Relaxed structures from a DFT study of these cases:
- an O vacancy with added Cl near the interface of amorphous SiO2 on β-Ga2O3(-201)
- an O vacancy near the interface of amorphous SiO2 on β-Ga2O3(-201)

They can include metastable forms and reference structures, such as a clean host or a free molecule. Learned potentials proposed many of the starting structures, and made any amorphous part.

A periodic cell (ClGa60O155Si33, charge -1), relaxed in r2SCAN:
249
Lattice="10.5862 0 0 0.3246 10.5813 0 0 0 27.0751" pbc="T T T"
Ga 7.965 0.643 0.344
Ga 4.074 6.881 0.335
Ga 10.233 2.949 0.647
Ga 1.738 4.808 0.705
O 9.75 1.165 0.815
O 3.486 5.211 0.873
O 5.799 7.232 0.916
O 8.016 9.45 0.88
O 1.399 3.071 1.117
O 8.952 6.622 1.08
O 2.04 0.369 1.213
Ga 6.348 8.899 1.336
O 10.743 8.939 1.256
O 6.904 1.699 1.371
O 2.998 8.051 1.38
O 4.083 2.431 1.462
O 6.265 4.537 1.454
O 5.098 10.164 1.514
O 9.034 3.936 1.557
O 0.796 6.04 1.669
Ga 4.533 4.134 2.222
Ga 9.008 8.501 2.249
Ga 0.122 0.127 2.263
Ga 5.286 1.264 2.325
Ga 7.409 3.288 2.284
Ga 6.555 6.161 2.337
Ga 2.447 2.14 2.4
Ga 1.442 7.599 2.44
Ga 3.494 9.656 2.421
Ga 9.659 5.524 2.561
O 7.181 8.055 2.977
O 9.492 10.104 3.235
O 0.756 1.572 3.295
O 1.677 9.368 3.317
O 3.45 0.793 3.443
O 5.747 2.925 3.435
O 2.953 3.719 3.403
O 5.053 5.728 3.396
O 10.031 7.352 3.409
O 7.924 5.381 3.451
O 6.336 0.145 3.604
O 8.503 2.322 3.609
O 10.703 4.423 3.702
O 4.517 8.581 3.661
O 2.3 6.577 3.775
Ga 8.002 0.654 4.147
Ga 10.192 2.732 4.178
Ga 1.82 4.865 4.236
Ga 4.019 6.923 4.278
Ga 6.17 9.097 4.26
Ga 5.53 3.16 5.246
Ga 1.488 9.502 5.211
Ga 3.351 1.006 5.285
Ga 7.724 5.304 5.301
Ga 9.888 7.414 5.277
O 5.035 1.478 5.826
O 7.226 3.621 5.815
O 9.427 5.735 5.844
O 0.987 7.849 5.833
O 3.165 9.905 5.821
O 10.565 0.119 5.945
O 7.822 0.785 6.009
O 2.199 2.223 6.043
O 10.039 2.891 6.028
O 4.378 4.356 6.041
O 6.522 6.496 6.013
O 8.658 8.592 5.959
O 1.627 5.002 6.087
O 3.797 7.114 6.11
O 5.956 9.231 6.071
Ga 0.613 1.647 7.037
Ga 8.231 2.543 7.048
Ga 9.323 10.133 7.009
Ga 6.03 0.436 7.084
Ga 2.838 3.757 7.089
Ga 10.452 4.641 7.08
Ga 5.004 5.862 7.113
Ga 2.024 6.762 7.083
Ga 7.142 7.999 7.104
Ga 4.168 8.872 7.115
O 9.436 1.29 8.023
O 8.882 4.073 8.05
O 7.548 9.748 8.048
O 6.688 1.951 8.096
O 1.049 3.393 8.11
O 3.22 5.507 8.1
O 0.474 6.187 8.109
O 5.383 7.625 8.105
O 2.612 8.296 8.117
O 4.778 10.441 8.067
O 1.62 0.562 8.245
O 10.337 9.039 8.211
O 3.891 2.724 8.314
O 6.051 4.789 8.32
O 8.184 6.886 8.283
Ga 3.291 1.069 8.847
Ga 9.861 7.376 8.821
Ga 7.734 5.201 8.932
Ga 1.422 9.494 8.85
Ga 5.57 3.13 8.995
Ga 9.219 1.5 9.879
Ga 3.062 5.614 9.948
Ga 7.34 9.906 9.913
Ga 0.878 3.502 9.986
Ga 5.213 7.728 9.978
O 6.921 8.194 10.418
O 9.04 10.383 10.374
O 0.322 1.849 10.523
O 4.742 6.041 10.502
O 3.032 1.28 10.646
O 8.096 2.77 10.552
O 2.55 3.972 10.571
O 5.827 0.448 10.695
O 10.247 4.727 10.699
O 9.722 7.484 10.683
O 4.116 8.991 10.698
O 1.183 9.51 10.68
O 5.446 3.322 10.845
O 7.554 5.383 10.79
O 1.965 6.834 10.789
Ga 0.324 6.277 11.612
Ga 10.067 9.326 11.618
Ga 4.136 0.097 11.659
Ga 8.716 4.115 11.744
Ga 7.88 7.144 11.659
Ga 2.558 8.498 11.728
Ga 1.249 0.831 11.928
Ga 6.451 1.876 11.906
Ga 3.492 2.898 11.939
Ga 5.694 4.975 11.865
O 8.502 8.756 12.526
O 6.25 6.629 12.615
O 2.834 10.17 12.592
O 10.144 0.288 12.659
O 4.693 1.642 12.677
O 1.854 2.386 12.849
O 0.731 7.9 12.832
O 4.055 4.532 12.852
O 1.173 5.152 12.859
O 8.983 6.003 12.879
Ga 8.579 1.334 13.043
O 3.548 7.418 13.003
O 9.542 3.066 13.104
O 6.851 3.913 13.158
Ga 2.82 5.795 13.273
Ga 0.657 3.527 13.642
Ga 5.232 7.486 13.837
Cl 5.54 9.717 13.92
Ga 7.798 9.206 14.136
Si 8.61 6.392 14.459
Si 0.747 7.784 14.466
O 7.974 0.258 14.554
O 7.476 7.533 14.714
Si 7.042 3.841 14.816
O 1.826 6.602 14.936
O 9.942 7.16 15.024
O 1.145 9.227 15.021
O 8.091 5.055 15.189
O 7.684 2.447 15.31
O 0.888 4.074 15.368
O 4.785 7.085 15.514
O 5.618 4.078 15.603
Si 1.605 5.338 16.031
O 9.722 0.357 16.071
Si 8.185 1.031 16.132
Si 0.882 10.281 16.24
O 3.167 5.048 16.289
O 1.662 0.89 16.369
O 3.646 2.603 16.633
Si 4.383 4.039 16.652
O 6.983 0.103 16.849
Si 4.931 7.885 16.875
O 4.048 9.264 16.995
O 6.488 8.272 17.183
O 0.772 5.954 17.258
Si 2.468 1.826 17.418
O 8.625 1.83 17.512
O 0.977 9.296 17.513
Si 6.933 9.607 17.993
O 4.349 6.999 18.108
O 4.87 4.441 18.162
O 1.496 2.785 18.309
O 8.082 4.242 18.279
O 3.256 0.916 18.486
Si 4.029 9.96 18.479
Si 8.391 2.729 18.758
Si 0.254 6.194 18.774
O 9.241 6.445 18.921
O 5.606 9.932 18.931
Si 5.028 5.84 18.985
O 8.224 9.354 18.952
Si 1.268 9.018 19.061
O 6.588 6.238 19.153
Si 7.994 5.485 19.299
O 0.986 7.472 19.406
O 2.845 9.255 19.363
O 7.085 2.23 19.607
Si 0.685 3.288 19.632
O 0.657 4.899 19.622
O 9.763 2.707 19.653
O 10.748 9.941 19.849
Si 9.167 9.703 20.22
O 4.331 5.827 20.439
O 8.041 4.888 20.805
O 8.216 0.392 20.989
Si 7.035 1.488 21.044
O 1.401 2.943 21.032
O 5.587 0.805 21.337
O 9.189 8.497 21.31
O 3.38 10.222 21.785
Si 4.431 5.492 22.021
Si 7.36 4.238 22.126
Si 4.209 0.763 22.187
O 3.575 2.228 22.151
O 7.415 2.616 22.151
O 5.787 4.625 22.242
Si 2.348 3.252 22.301
O 3.054 4.702 22.378
O 0.926 8.73 22.601
Si 9.856 8.603 22.781
Si 2.209 9.724 22.857
O 4.519 6.795 22.986
O 1.214 0.527 23.318
O 8.273 4.809 23.328
O 9.277 9.961 23.485
O 9.329 7.289 23.581
O 4.596 0.487 23.735
O 1.466 3.046 23.674
O 3.102 9.145 24.068
Si 8.272 6.186 24.176
O 6.74 6.628 24.255
Si 0.919 1.692 24.372
Si 5.229 7.151 24.428
O 9.922 1.58 24.695
O 5.544 8.733 24.721
Si 4.429 9.874 24.686
Si 8.979 0.236 24.858
O 7.659 0.74 25.616
O 4.282 6.649 25.622
O 8.68 5.847 25.683
O 1.661 1.449 25.807
O 9.894 9.714 25.909
O 4.074 10.484 26.145
O 0.229 7.26 26.309
O 1.782 9.41 26.311
Si 2.245 0.194 26.665
O 10.697 4.674 26.713
Si 0.356 8.812 26.687
Si 9.783 6.087 26.808

A periodic cell (ClGa60O155Si33, charge -1), relaxed in r2SCAN:
249
Lattice="10.5862 0 0 0.3246 10.5813 0 0 0 27.0751" pbc="T T T"
Ga 4.104 6.841 0.33
Ga 7.99 0.615 0.353
Ga 10.263 2.921 0.648
Ga 1.776 4.776 0.704
O 9.779 1.138 0.804
O 3.521 5.178 0.879
O 5.831 7.209 0.887
O 8.052 9.417 0.867
O 1.425 3.047 1.128
O 8.997 6.609 1.058
O 2.051 0.353 1.192
O 10.788 8.907 1.235
Ga 6.379 8.878 1.32
O 6.928 1.683 1.353
O 6.298 4.511 1.441
O 3.025 8.024 1.36
O 4.11 2.409 1.458
O 9.061 3.923 1.533
O 5.119 10.14 1.469
O 0.829 6.016 1.654
Ga 0.168 0.096 2.249
Ga 4.575 4.103 2.236
Ga 9.05 8.458 2.226
Ga 5.315 1.239 2.313
Ga 7.441 3.262 2.277
Ga 6.59 6.139 2.311
Ga 2.48 2.116 2.404
Ga 1.477 7.569 2.439
Ga 3.529 9.627 2.401
Ga 9.703 5.497 2.546
O 7.218 8.024 2.95
O 9.545 10.055 3.209
O 0.795 1.534 3.3
O 1.715 9.336 3.31
O 3.478 0.754 3.42
O 5.789 2.896 3.427
O 2.987 3.69 3.409
O 7.974 5.39 3.416
O 5.095 5.705 3.38
O 10.079 7.322 3.407
O 6.386 0.102 3.549
O 8.565 2.275 3.559
O 4.559 8.549 3.634
O 0.152 4.39 3.697
O 2.339 6.542 3.767
Ga 8.054 0.608 4.101
Ga 10.232 2.698 4.179
Ga 1.853 4.834 4.244
Ga 6.212 9.067 4.235
Ga 4.06 6.895 4.266
Ga 1.53 9.467 5.212
Ga 3.382 0.971 5.271
Ga 5.623 3.108 5.265
Ga 7.774 5.328 5.261
Ga 9.943 7.376 5.281
O 5.081 1.409 5.743
O 7.344 3.627 5.69
O 1.039 7.811 5.839
O 3.212 9.861 5.797
O 7.942 0.722 5.943
O 9.482 5.696 5.852
O 0.057 0.077 6.011
O 2.231 2.183 6.042
O 10.096 2.847 6.04
O 4.443 4.295 6.044
O 6.571 6.485 6.006
O 8.73 8.546 5.994
O 6.026 9.202 6.04
O 1.665 4.962 6.095
O 3.847 7.069 6.098
Ga 8.339 2.542 6.944
Ga 6.098 0.407 7.028
Ga 9.366 10.101 7.035
Ga 0.691 1.598 7.088
Ga 2.894 3.705 7.086
Ga 10.492 4.617 7.114
Ga 5.066 5.814 7.107
Ga 2.072 6.718 7.081
Ga 7.191 7.993 7.119
Ga 4.22 8.828 7.083
O 6.721 2.076 7.711
O 4.829 10.385 8.006
O 9.464 1.27 8.078
O 1.075 3.362 8.128
O 8.931 4.015 8.121
O 3.259 5.462 8.082
O 0.521 6.156 8.146
O 5.443 7.604 8.077
O 2.671 8.246 8.114
O 7.598 9.774 8.054
O 1.703 0.531 8.316
O 3.889 2.652 8.318
O 6.077 4.722 8.307
O 8.239 6.841 8.264
O 10.391 9.022 8.271
Ga 9.893 7.355 8.842
Ga 3.417 0.977 8.926
Ga 5.617 2.96 8.906
Ga 7.737 5.183 8.912
Ga 1.502 9.445 8.87
O 5.94 1.163 9.855
Ga 9.302 1.374 9.935
Ga 3.103 5.613 9.919
Ga 0.894 3.491 9.998
Ga 5.311 7.787 9.951
Ga 7.255 10.068 9.962
O 7.048 8.214 10.309
O 4.763 6.119 10.43
O 9.049 10.318 10.477
O 0.369 1.835 10.556
O 2.575 3.974 10.565
O 3.121 1.204 10.736
O 9.786 7.411 10.716
O 4.213 9.06 10.664
O 1.306 9.476 10.718
O 5.449 3.501 10.76
O 7.608 5.283 10.788
O 2.045 6.825 10.83
O 10.277 4.63 10.862
O 8.191 2.349 11.224
Ga 6.287 1.965 11.53
Ga 0.424 6.223 11.646
Ga 7.947 7.192 11.657
Ga 2.734 8.47 11.748
Ga 10.189 9.236 11.667
Ga 5.703 5.097 11.75
O 6.499 10.365 11.785
Ga 4.252 0.051 11.883
Ga 1.452 0.793 11.874
Ga 3.531 2.991 11.95
Ga 8.694 4.16 11.996
O 6.286 6.708 12.487
O 4.794 1.759 12.639
O 10.398 0.236 12.657
O 8.645 8.691 12.662
O 2.962 10.122 12.699
O 4.146 4.609 12.839
O 1.96 2.383 12.868
O 1.344 5.18 12.93
O 8.947 5.916 12.93
O 0.714 7.86 12.854
Ga 8.977 1.349 13.062
O 3.75 7.501 13.06
O 6.946 3.771 13.182
Ga 7.661 10.151 13.22
O 9.671 3.062 13.289
Ga 2.977 5.919 13.368
Ga 0.817 3.554 13.683
Ga 5.607 7.519 14.004
Si 8.507 6.334 14.508
Si 0.612 7.769 14.482
Cl 5.735 9.842 14.457
O 7.345 7.382 14.707
Si 7.016 3.749 14.835
O 1.785 6.707 14.986
O 0.925 9.247 15.032
O 9.872 7.054 15.068
O 8.091 4.914 15.234
O 7.553 2.285 15.4
O 0.873 4.108 15.419
O 4.723 7.083 15.525
O 5.57 3.971 15.594
O 9.291 0.272 15.707
Si 1.583 5.407 16.02
Si 0.545 10.361 16.132
O 3.165 5.101 16.165
O 1.212 1.074 16.262
Si 8.103 1.147 16.419
O 3.413 2.63 16.481
Si 4.277 4.003 16.575
Si 4.792 7.88 16.886
O 6.894 0.251 17.022
O 3.832 9.213 16.982
O 6.318 8.363 17.241
Si 2.189 1.921 17.273
O 0.792 5.969 17.298
O 0.6 9.549 17.518
O 8.912 1.775 17.654
O 4.704 4.373 18.117
O 4.226 6.971 18.121
Si 6.731 9.674 18.074
O 2.967 0.943 18.276
O 1.364 2.926 18.264
O 8.113 4.157 18.263
Si 3.789 10.013 18.4
Si 10.751 6.248 18.755
O 9.137 6.432 18.83
Si 8.49 2.717 18.872
Si 4.917 5.775 18.937
O 5.353 10.054 18.903
O 6.494 6.132 18.992
Si 1.015 9.159 19.025
O 7.977 9.388 19.083
Si 7.918 5.449 19.221
O 0.776 7.604 19.335
O 2.595 9.369 19.311
O 7.145 2.154 19.583
Si 0.696 3.402 19.673
O 0.59 5.011 19.688
O 9.793 2.772 19.83
O 10.53 10.033 19.897
Si 8.985 9.698 20.315
O 4.309 5.773 20.434
O 7.938 4.909 20.749
O 1.523 3.028 20.993
Si 6.956 1.511 21.064
O 8.053 0.347 21.15
O 5.457 0.932 21.235
O 9.113 8.455 21.346
O 3.315 10.286 21.746
Si 4.411 5.52 22.038
O 7.358 2.657 22.128
Si 7.32 4.277 22.112
Si 4.158 0.791 22.187
O 3.536 2.253 22.344
O 5.754 4.645 22.278
Si 2.331 3.306 22.363
O 3.036 4.755 22.45
O 0.905 8.748 22.565
Si 9.845 8.586 22.792
Si 2.178 9.75 22.839
O 4.544 6.838 22.974
O 1.186 0.542 23.333
O 8.277 4.835 23.277
O 9.266 9.935 23.495
O 9.363 7.269 23.605
O 4.69 0.384 23.654
O 1.357 3.084 23.664
O 3.107 9.155 24.015
Si 8.289 6.176 24.184
O 6.761 6.637 24.265
Si 0.861 1.712 24.375
Si 5.237 7.131 24.447
O 9.866 1.578 24.682
Si 4.431 9.864 24.665
O 5.513 8.702 24.809
Si 8.963 0.209 24.868
O 7.641 0.684 25.629
O 4.288 6.57 25.609
O 8.714 5.796 25.673
O 1.603 1.471 25.809
O 9.926 9.7 25.899
O 4.056 10.566 26.073
O 0.259 7.24 26.277
O 1.81 9.406 26.278
Si 2.234 0.213 26.64
O 0.156 4.65 26.698
Si 0.392 8.79 26.669
Si 9.827 6.061 26.792

A periodic cell (ClGa60O155Si33, charge +1), relaxed in HSE06:
249
Lattice="10.5862 0 0 0.3246 10.5813 0 0 0 27.0751" pbc="T T T"
Ga 4.117 6.854 0.307
Ga 8.004 0.62 0.364
Ga 10.271 2.924 0.657
Ga 1.763 4.793 0.695
O 9.783 1.146 0.846
O 3.513 5.197 0.858
O 5.83 7.206 0.922
O 8.057 9.431 0.914
O 1.434 3.059 1.123
O 8.978 6.563 1.065
O 2.075 0.344 1.219
Ga 6.388 8.869 1.324
O 10.772 8.906 1.279
O 6.954 1.668 1.41
O 3.053 8.025 1.39
O 4.124 2.414 1.488
O 6.302 4.511 1.478
O 5.149 10.141 1.536
O 9.084 3.888 1.603
O 0.845 6.005 1.708
Ga 4.563 4.123 2.217
Ga 0.158 0.112 2.275
Ga 5.328 1.246 2.329
Ga 7.446 3.262 2.296
Ga 6.588 6.138 2.342
Ga 9.04 8.497 2.287
Ga 2.482 2.13 2.406
Ga 1.495 7.58 2.422
Ga 3.532 9.641 2.409
Ga 9.697 5.5 2.546
O 7.204 8.043 2.987
O 0.789 1.561 3.309
O 1.716 9.345 3.331
O 9.533 10.092 3.268
O 2.981 3.715 3.404
O 5.082 5.717 3.397
O 10.04 7.322 3.43
O 3.484 0.778 3.457
O 5.79 2.905 3.458
O 7.962 5.367 3.464
O 6.365 0.144 3.651
O 8.528 2.315 3.671
O 4.535 8.583 3.692
O 10.717 4.423 3.755
O 2.32 6.581 3.806
Ga 8.038 0.639 4.165
Ga 10.228 2.721 4.184
Ga 1.848 4.86 4.224
Ga 4.048 6.913 4.26
Ga 6.195 9.087 4.254
Ga 1.557 9.452 5.215
Ga 3.427 0.968 5.29
Ga 5.606 3.113 5.258
Ga 7.789 5.258 5.296
Ga 9.953 7.351 5.288
O 5.098 1.448 5.886
O 7.286 3.592 5.878
O 9.469 5.691 5.917
O 1.037 7.814 5.874
O 3.221 9.882 5.859
O 0.059 0.062 6.001
O 6.607 6.449 6.044
O 8.749 8.536 6.02
O 7.896 0.741 6.052
O 2.279 2.17 6.087
O 10.101 2.844 6.067
O 4.459 4.298 6.075
O 1.692 4.957 6.099
O 3.87 7.072 6.112
O 6.035 9.199 6.086
Ga 0.696 1.594 7.038
Ga 9.407 10.07 7.023
Ga 6.113 0.392 7.112
Ga 8.308 2.491 7.062
Ga 2.907 3.723 7.081
Ga 10.522 4.582 7.103
Ga 5.072 5.829 7.085
Ga 2.099 6.711 7.082
Ga 7.219 7.96 7.1
Ga 4.249 8.837 7.108
O 9.498 1.248 8.072
O 1.115 3.351 8.143
O 3.293 5.465 8.114
O 0.556 6.12 8.14
O 5.47 7.598 8.101
O 2.705 8.242 8.123
O 7.618 9.714 8.098
O 4.859 10.399 8.113
O 6.785 1.908 8.174
O 8.965 3.978 8.171
O 1.669 0.528 8.297
O 6.109 4.773 8.328
O 8.254 6.866 8.331
O 10.412 8.998 8.276
O 3.931 2.69 8.354
Ga 3.348 1.024 8.843
Ga 9.954 7.316 8.827
Ga 5.615 3.11 8.945
Ga 7.793 5.183 8.895
Ga 1.523 9.426 8.853
Ga 9.356 1.367 9.896
Ga 5.33 7.694 9.947
Ga 0.975 3.459 10
Ga 3.164 5.574 9.954
Ga 7.459 9.849 9.955
O 9.166 10.29 10.443
O 4.848 6.016 10.482
O 7.026 8.137 10.468
O 0.403 1.823 10.578
O 2.645 3.935 10.6
O 3.112 1.2 10.67
O 9.859 7.349 10.702
O 1.355 9.451 10.698
O 5.651 3.285 10.804
O 7.689 5.236 10.786
O 2.109 6.816 10.811
O 4.279 8.929 10.753
O 6.01 0.369 10.88
O 10.403 4.625 10.903
O 8.328 2.322 11.238
Ga 8.03 7.06 11.621
Ga 10.262 9.195 11.604
Ga 4.26 0.046 11.681
Ga 0.556 6.213 11.676
Ga 5.756 4.952 11.785
Ga 2.764 8.397 11.788
Ga 1.476 0.742 11.864
Ga 8.828 4.159 11.923
Ga 6.433 1.912 11.997
Ga 3.52 2.911 12.011
O 8.696 8.666 12.517
O 10.409 0.191 12.646
O 6.404 6.493 12.644
O 2.991 10.085 12.627
O 4.72 1.648 12.691
O 4.212 4.491 12.837
O 0.742 7.865 12.843
Ga 9.152 1.447 12.855
O 1.929 2.347 12.89
O 8.991 5.931 12.939
O 1.448 5.181 13.011
O 3.73 7.34 13.114
O 6.944 3.626 13.18
O 7.545 0.744 13.332
O 9.699 3.134 13.302
Ga 3.096 5.731 13.635
Ga 0.847 3.567 13.723
Ga 7.725 9.528 13.752
Ga 5.477 7.464 13.9
Cl 5.491 9.763 14.032
Si 8.462 6.485 14.43
O 7.442 7.784 14.549
Si 0.583 7.853 14.472
Si 6.965 3.796 14.835
O 9.814 7.158 15.044
O 0.841 9.356 14.954
O 7.796 5.182 15.143
O 1.698 6.84 15.072
O 0.715 4.195 15.431
O 7.634 2.484 15.531
O 5.48 3.911 15.507
O 4.911 7.026 15.549
O 9.175 0.273 15.653
O 3.125 5.103 15.658
Si 1.499 5.472 15.966
Si 0.441 10.396 16.12
O 1.07 1.123 16.285
Si 8.063 1.213 16.429
O 3.197 2.743 16.405
Si 4.158 4.036 16.415
O 6.811 0.311 16.929
Si 4.873 7.92 16.86
O 3.902 9.243 16.86
O 6.388 8.424 17.2
Si 2.083 1.952 17.279
O 0.928 5.921 17.374
O 0.508 9.504 17.446
O 8.892 1.67 17.719
O 4.461 4.504 17.936
Si 6.724 9.752 18.05
O 2.992 0.965 18.138
O 4.242 7.073 18.094
O 8.114 4.086 18.207
O 1.297 2.896 18.333
Si 3.781 10.031 18.289
O 9.121 6.379 18.718
O 6.46 6.028 18.823
Si 10.74 6.231 18.768
O 5.324 10.078 18.843
Si 8.453 2.671 18.893
Si 4.862 5.805 18.858
Si 0.974 9.161 18.959
Si 7.897 5.401 19.13
O 7.968 9.506 19.057
O 2.561 9.394 19.16
O 0.727 7.616 19.311
O 7.084 2.148 19.586
Si 0.625 3.399 19.733
O 0.527 5.008 19.727
O 10.531 10.059 19.837
O 9.729 2.764 19.868
Si 8.993 9.76 20.298
O 4.306 5.775 20.366
O 7.895 4.919 20.67
O 8.109 0.415 21.146
Si 6.947 1.516 21.085
O 1.423 3.038 21.059
O 5.495 0.847 21.294
O 9.103 8.517 21.325
O 3.321 10.253 21.733
Si 4.4 5.533 21.983
O 7.333 2.693 22.112
Si 7.306 4.309 22.059
Si 4.138 0.787 22.174
O 3.545 2.267 22.174
O 5.747 4.678 22.22
Si 2.343 3.306 22.355
O 3.035 4.76 22.395
O 0.891 8.766 22.54
Si 9.835 8.622 22.776
Si 2.17 9.751 22.826
O 4.526 6.844 22.926
O 8.279 4.886 23.198
O 1.197 0.559 23.299
O 9.284 9.963 23.513
O 9.343 7.306 23.578
O 4.551 0.491 23.704
O 1.462 3.068 23.714
O 3.066 9.164 24.029
Si 8.279 6.2 24.139
O 6.748 6.639 24.239
Si 0.92 1.695 24.386
Si 5.234 7.164 24.382
O 9.929 1.579 24.724
O 5.529 8.745 24.656
Si 4.402 9.87 24.651
Si 8.994 0.232 24.885
O 7.679 0.728 25.647
O 8.707 5.8 25.626
O 4.306 6.658 25.588
O 1.669 1.414 25.809
O 9.916 9.713 25.936
O 4.077 10.45 26.129
O 0.225 7.24 26.317
O 1.796 9.372 26.335
Si 2.257 0.162 26.664
O 10.71 4.653 26.728
Si 0.364 8.788 26.703
Si 9.782 6.054 26.777
